Simulation summary

Q: What does r2SCAN give for FeAl6 in Cmcm?
A: The mass density is 3.52 g/cm^3, the energy above the convex hull of competing phases is 1 meV per atom, the cohesion energy is 3.87 eV/atom and the density of states at the Fermi level is 0.33 per eV per atom.
In experiments on FeAl6 (Cmcm), the density is 3.407 g/cm³ (X-ray).

Task: estimate the r2SCAN+rVV10 result for SrCa in P3̄m1, trigonal.
Answer: mass density 2.17 g/cm^3, energy above the convex hull of competing phases 23 meV per atom, cohesion energy 2.07 eV/atom and density of states at the Fermi level 0.73 per eV per atom

Task: estimate the r2SCAN result for LuIrBe in P6₃/mmc, hexagonal.
Answer: magnetization M 0.00 Bohr magnetons per atom

Q: What does r2SCAN+rVV10 give for NbSbO₄ in Pna2₁, orthorhombic?
A: The shear modulus is 50 GPa and the E-modulus is 125 GPa.